Simulation summary

According to PBE, a two-dimensional structure of SnHfSeS3 (remark: doubtful: the cell and its end members may not have kept one structure) has a mixing enthalpy ΔH_mix with respect to Sn2SeS3 and Hf2SeS3 in the same 2D structure of 65.76 meV atom⁻¹.

According to PET-OMat-S (machine-learned potential), a two-dimensional structure of Sn3HfSe2S6 (remark: doubtful: the cell and its end members may not have kept one structure) has a mixing enthalpy ΔH_mix with respect to Sn2SeS3 and Hf2SeS3 in the same 2D structure of 27.40 meV atom⁻¹.